GaSi2N2 [P-3m1, no. 164] was studied in r2SCAN+rVV10, for its lowest face, where its surface energy equals 0.19 J/m^2 and its WF equals 4.31 eV. Within r2SCAN+rVV10, for its lowest face, C54 NbSi2 [Fddd] is found to have a surface energy of 2.07 J/m^2 and a WF of 5.03 eV. In the lab, NbSi2 (P6222) shows a work function of 4.18 eV (298 K).